DFT results

r2SCAN run on Fe2P (#189), (21-31) surface finished: surface energy = 1.59 J/m²
r2SCAN run on AlCoMn2 (#216), (110) surface finished: surface energy = 2.11 J/m²
r2SCAN run on AlO4P (#74), (101) surface finished: surface energy = 0.32 J/m²
r2SCAN run on Fe4Mn4Ti3Zr (#115), (110) surface finished: surface energy = 2.40 J/m²